Calculated properties

Formula & Symmetry & Case & Functional & Remark & Result \\
\hline
Zn12Y & I4/mmm & r2SCAN structure & r2SCAN + Boltzmann transport with a constant relaxation time & this method missed its lab check on Hall coefficients for a constant mean free path; the mean Hall coefficient's sign depends on the scattering that is assumed & ordinary low-field Hall coefficient RH for B ∥ a at 295 K (negative for electrons) -2.10 ×10⁻¹⁰ m³/C; normal Hall coefficient at 295 K in a weak magnetic field parallel to c (negative for n-type conduction) 0.785 ×10⁻¹⁰ m³/C; ordinary Hall coefficient R0 in the weak-field limit at 295 K, averaged over directions (negative for electron-like carriers) -1.14 ×10⁻¹⁰ m³/C \\
O_Se in free-standing puckered monolayer GeSe & - & - & HSE06 & a charge is only barely stable & stable defect charge q (EF = midgap) 0.00 e; upper end of the range of stable charges 0.00 e; minimum stable defect charge q_min -2 e \\
P-doped silica glass (PSG, atomic P/Si = 1/8, Si32P4O74 supercell) & - & one Xe atom, at one cell's lowest site, centred 3 Å from the nearest atom of the undisturbed glass, closest contact Xe to O 3.25 Å, at rest & r2SCAN+rVV10 & the glass is a bond-switching model; bonds of the glass change; counted from a lower form of the glass & harmonic wavenumber ν̃ of the highest-frequency guest mode in a rigid glass matrix 80 cm^-1; harmonic vibrational frequency of the guest's 2nd highest mode with the glass atoms frozen 70 cm^-1; 3rd highest harmonic frequency of the guest (host atoms fixed) 40 cm^-1 \\
amorphous Si3N4 surface with 4.3 NH2 nm⁻² and 4.3 NH nm⁻² & - & reaction N-H* + AlHMe2 → N-AlMe2* + H2 (AlHMe2 = hydridodimethylaluminium), 1.16 nm² cell & HSE06-D3(BJ)//r2SCAN+rVV10 & not checked against measurements; its edge-sharing tetrahedra may be unusually reactive; one patch of a glass that a learned potential made; the gaseous product is hardly bound there; the slab has a lower form & adsorbed-product state energy with respect to the isolated reactants -1.29 eV \\
Si & - & As at an interstitial site (As(i)), in its lowest form at each charge & HSE06 & - & relaxation volume in charge state 0 19.3 Å^3; lowest (most negative or least positive) strain derivative of the formation energy among defect orientations, (001) biaxial tension, q = 0 -153 meV/%; largest (most positive or least negative) strain derivative of the formation energy among defect orientations, (001) biaxial tension, q = 0 -147 meV/%; lowest slope of formation energy vs. tensile strain among defect orientations, uniaxial stress along [110], charge 0 -159 meV/%; strain derivative of the defect formation energy for uniaxial stress along [110] (tensile strain positive), charge state 0, maximum over defect orientations 16 meV/% \\
NiSi(010) (bare, space group Pnma, shortest axis b) & - & inhibitor layer of aniline (bound by aniline → C6H6N* + H*), 1.13 nm² cell, 0.9 molecules per nm² & r2SCAN+rVV10 & the slab has a lower form & mean N-Ni bond length to the surface 2.10 Å; mean C-Si bond length to the surface 1.90 Å; mean charge of a molecule's largest adsorbed fragment from Bader analysis -0.64 e; change in cell dipole moment relative to the uninhibited surface, positive with the positive end outward 0.57 e Å \\
MgO & - & H at an interstitial site (H(i)), charge +1 & PBEsol & - & on-site spring constant k_min of hydrogen in the most compliant direction 4.4 eV/Å²; on-site force constant of H along the intermediate principal axis 4.4 eV/Å²; largest eigenvalue of the on-site force-constant matrix of H 35.9 eV/Å² \\
gas-phase dissociative electron attachment e⁻ + GaBr3(OMe2) → GaBr2(OMe2) + Br⁻ & - & - & ωB97M-V//ωB97X-D3(BJ) & not checked against measurements & 0 K thermochemical limit for the reaction 0.46 eV \\
SiGe (F-43m) at 6.25% B occupancy of the Si site (1.5×10²¹ B atoms per cm³) & - & ordered alloy, periodic array of neutral dopants, at the undoped r2SCAN lattice, no spin-orbit coupling & HSE06 on r2SCAN geometries & this method missed its lab check & calculated change in Eg on adding as many holes to the undoped host in jellium 0.002 eV; hole effective mass from the plasma frequency (undoped host in jellium, same p) 0.348 m_0; unscreened ħω_p (undoped host, same hole concentration in jellium) 2.41 eV \\
CH3 adsorbed on Al-terminated θ-CuAl2(001) precovered with 2.2 acac per nm² & - & 1.83 nm² cell, acac: acetylacetonate & rev-vdW-DF2 & the surface itself rearranges; the layer rearranges into a higher form than its reference, and a lower one may exist; the layer has a lower arrangement that the search missed & d_min(C–Al), adsorbate C to surface Al 2.00 Å; C–H bond length in the adsorbate 1.10 Å \\
F_O defect in a-In-Zn-O (In/Zn = 1/1) & - & at an O site originally bonded to Zn at 1.96 Å, In at 2.02 Å, In at 2.14 Å, Fermi level at the conduction band minimum, against ½F2 and ½O2 & HISS & a learned potential made the glass; not checked against measurements; one site in one model & defect formation energy E^f[X^q] for q = +1 -1.16 eV; defect formation energy E^f[X^q] for q = -1 0.30 eV \\
GaPd5P & P4/mmm & r2SCAN structure & HSE06 & the lattice has imaginary phonons at 295 K in one or more functionals & product of bulk resistivity and electron mean free path for current along a, with constant mean free path 44.1 ×10⁻¹⁶ Ω m²; ρλ along the c axis at constant λ 31.4 ×10⁻¹⁶ Ω m²; product of bulk resistivity and electron mean free path ρ0λ (constant λ, conductivity averaged over directions) 38.8 ×10⁻¹⁶ Ω m² \\
an As dangling bond (backed by two Ga and one In) with added H near the interface of Al2O3 on In0.5Ga0.5As(110) & - & 0.6 Å into the In0.5Ga0.5As from interface 1, the upper (110) face of In0.5Ga0.5As against Al2O3 & HISS & one site in one model; the defect moves or rebonds away from this site; a lower structure may be missing; not checked against measurements & ΔE(passivation) with H2 molecules as the source or sink of atoms, for εF at midgap in In0.5Ga0.5As (negative values exothermic) 0.37 eV \\
Ni6MgSi6 & P6/mmm & r2SCAN structure & r2SCAN + Boltzmann transport with a constant mean free path & this method missed its lab check; so anisotropic that a polycrystal's value can lie far from the mean & apparent carrier conc. n_Hall at 295 K (from magnitude of avg. RH) 2.50 ×10²² cm⁻³; μ_Hall/ℓ (T = 295 K, MFP ℓ in nm) 1.69 cm² V⁻¹ s⁻¹ \\
AlH3* + ScCl3* -> AlH3Cl* + ScCl2* on Al/Sc-terminated Al3Sc (111) & - & - & harmonic transition-state theory on optB88-vdW//rev-vdW-DF2 & the same calculation in rev-vdW-DF2 missed its lab check on barriers; the saddle is only one stage's, and another may be higher; DFT didn't follow the whole path & log10 k_fwd (s⁻¹ per site, unit coverages) at 200 °C 2.2; log10 k_fwd (s⁻¹ per site, unit coverages) at 300 °C 4.3; log10 k_fwd (s⁻¹ per site, unit coverages) at 400 °C 5.7 \\
AlMe3 adsorbed on bare TiN(111), ending in Ti & - & coverage 1.08 per nm², intact & r2SCAN+rVV10 & this method missed its lab check; the program warned about an electronic state; the slab's magnetism is unchecked; the slab's magnetism is probably much exaggerated; counts from the monomer, though the vapour can be largely dimers; at best metastable, as a reacted form is lower in r2SCAN+rVV10 & adsorption energy, negative when adsorption is favourable -3.01 eV \\
reaction of H3PO4 with Si(OSiH3)3–OSiH3 (model compound for SiO2) that cleaves the Si–O linkage in aqueous solution & - & 3 further explicit waters, etchant at 1 mol/L, associative path & ωB97M-V/SMD//B3LYP-D4 & this method missed its lab check; the change with temperature is unreliable & overall free-energy barrier ΔG‡ (80 °C, largest climb from the reactants or any earlier minimum) 90.7 kJ mol⁻¹; log10(k_Eyring/s⁻¹) per bond at 80 °C with 1 mol/L etchant -0.5; overall free-energy barrier ΔG‡ (160 °C, largest climb from the reactants or any earlier minimum) 111.1 kJ mol⁻¹; log10(k_Eyring/s⁻¹) per bond at 160 °C with 1 mol/L etchant -0.4 \\
the reaction RuCp2* → Ru(Cp)* + (Cp)* on Ru/Si-terminated CsCl-type RuSi(110) & - & - & RPBE//rev-vdW-DF2 & the saddle is mainly another motion than the bond's breaking; the reactant is unbound in this method, so this means little & energy barrier for the surface reaction from the adsorbed initial state 2.66 eV \\
OH-terminated amorphous SiO2 (4.1 OH nm⁻²) & - & reaction O-H* + SiH3Cl → O-SiH3* + HCl, 1.45 nm² cell, gas at 10 Pa & transition-state theory on r2SCAN+rVV10 & this method missed its lab check on sticking probabilities; one patch of a glass that a learned potential made; the adsorbed and transition states count from slightly different forms of the surface; the reference surface relaxed to a lower form; the slab has a lower form & common logarithm of the net per-site reaction rate in s⁻¹ at 150 °C, competition from other reactions ignored -5.6; common logarithm of the net per-site reaction rate in s⁻¹ at 250 °C, competition from other reactions ignored -4.5; common logarithm of the net per-site reaction rate in s⁻¹ at 350 °C, competition from other reactions ignored -3.7; common logarithm of the net per-site reaction rate in s⁻¹ at 450 °C, competition from other reactions ignored -3.1 \\
freestanding HfO2 membrane with (111) faces and 5 cation layers, derived from the monoclinic P21/c polymorph & - & with 1 × (O added as a peroxide) on each face per 49 Å² cell & one-shot HSE06 on r2SCAN+rVV10 orbitals and geometries & this method missed its lab check; the k-mesh can miss a band edge & ionisation energy from the bulk band edge (mean of both faces) 8.32 eV \\
isolated slab with 6 metal-atom layers built from bulk P42/nmc ZrO2 in the (110) orientation & - & indexed on a 3.6 × 3.6 × 5.2 Å cell, at +1.5% biaxial strain, bare, held to its symmetry & r2SCAN+rVV10 & the same calculation in HSE06 missed its lab check; keeps its phase only while its symmetry is held; the k-mesh can miss a band edge & ionisation energy from the bulk band edge (mean of both faces) 7.97 eV \\
a-MoO3 surface (4.1 OH nm⁻²) representing the native oxide of molybdenum & - & reaction Hf(NMe2)4 → Hf(NMe2)3* + NMe2* (Hf(NMe2)4 = tetrakis(dimethylamido)hafnium) at a full inhibitor layer of acetic acid (bound by AcOH + OH* → C2H3O2* + H2O; 4.1 per nm²), 1.46 nm² cell & optB88-vdW//r2SCAN+rVV10 & not checked against measurements; a lower path may exist; from a constrained structure, not a true saddle; includes a rearrangement of the surface; one patch of a glass that a learned potential made; other bonds change too; the reference layer relaxed to a lower form & activation energy from the adsorbed state 0.31 eV \\
F segregated to the coincidence interface between Rh(111) and N-terminated wurtzite AlN(000-1) & - & one solute atom per 0.75 nm², matched at 4:3 surface cells, rotated by 30°, AlN strained by -0.1% and -0.1% & RPBE & the same calculation in r2SCAN missed its lab check; an idealized interface, with no sites tried inside the AlN; a lower, rearranged form isn't counted; a lower, rearranged form on a fracture surface isn't counted & Δ(2γ_int) per solute atom in the Rice-Wang model, solute on the Rh fracture surface (negative = embrittling) -1.96 eV \\
polar orthorhombic HfO2 (space group Pca2_1) with 6.25% of the cations replaced by Sc and 6.25% by Nb & - & stress-free, one quasi-random Hf28Sc2Nb2O64 cell, uniform polarization reversal with the polar and spacer layers swapping roles & r2SCAN+rVV10 & another path to the same state is lower & cell volume per cation at the saddle point 34.94 Å^3; calculated bandgap energy (at the transition state) 4.0 eV \\